Q: What does r2SCAN+rVV10 on r2SCAN geometries give for an interstitial Li in phosphosilicate glass, one P to every eight Si (in charge state +1, mean value across supercells) (remark: not checked against measurements; the glass is a bond-switching model)?
A: The ΔE‡ for 10 Å migration from the lowest-energy site is 0.84 eV.

Task: estimate the DD-PBE0 on r2SCAN geometries result for atomic Mg incorporated interstitially in silicon-rich a-SiN:H ([H] = 13 at.%) (in charge state 0, mean value across supercells) (remark: not checked against measurements; the glass is a bond-switching model; a lower path may be missing).
Answer: ΔE‡ for 10 Å migration from the lowest-energy site 2.99 eV

Task: estimate the PBEsol on r2SCAN geometries result for an Li atom inserted into amorphous SiO2 (in charge state +1, mean value across supercells) (remark: the same calculation in r2SCAN missed its lab check; a learned potential made the glass).
Answer: ΔE‡ for 10 Å migration from the lowest-energy site 0.57 eV

Q: What does DD-PBE0 on r2SCAN geometries give for an extra Al atom in amorphous silicon oxycarbide with 9% C and no H (charge 0, mean over cells) (remark: not checked against measurements; the glass is a bond-switching model; charge or spin leaves the guest in some cells)?
A: The ΔE‡ for 10 Å migration from the lowest-energy site is 3.33 eV.

Q: What does PBEsol on r2SCAN geometries give for an Mo atom inserted into amorphous SiOCN containing 11% H (in charge state +1, mean value across supercells) (remark: not checked against measurements; the glass is a bond-switching model; an electronic state is unsure; a lower path may be missing)?
A: The ΔE‡ for 10 Å migration from the lowest-energy site is 1.92 eV.

Q: What does DD-PBE0 on r2SCAN geometries give for an extra Sn atom in amorphous InGaZnO4 (charge +4, mean over cells) (remark: not checked against measurements; a learned potential made the glass; a lower path may be missing)?
A: The ΔE‡ for 10 Å migration from the lowest-energy site is 3.82 eV.

Task: estimate the r2SCAN result for an Na atom inserted into amorphous Al3O3N (in charge state +1, mean value across supercells) (remark: not checked against measurements; a learned potential made the glass; a lower path may be missing).
Answer: ΔE‡ for 10 Å migration from the lowest-energy site 2.90 eV

Q: What does DD-PBE0 on r2SCAN geometries give for an extra La atom in amorphous Ta2O5 (charge +3, mean over cells) (remark: not checked against measurements; a learned potential made the glass; a lower path may be missing)?
A: The ΔE‡ for 10 Å migration from the lowest-energy site is 3.41 eV.